Computed values

r²SCANh predicts that Sr2Ti6O11N2 (space group C2/m, No. 12) has a magnetic moment of 0.00 μB/atom.

r2SCAN meta-GGA gives the barium zirconium sulfide BaZr4S8 (space group R-3m, No. 166) a magnetic moment of 0.00 μB/atom.